{"compound": "NbPd₅Si", "space_group": "P4/mmm", "method": "r2SCAN", "enthalpy of formation [eV per atom]": -0.51}